Calculated properties

## monoclinic Li₂MgHfZrN₄ (space group P2/c)
HSE06 results
computed lowest direct bandgap: 2.55 eV
computed band gap with SOC: 2.43 eV